First-principles data

At the r2SCAN meta-GGA level, Zr3Si2As4 (#129) shows a bulk modulus of 122 GPa.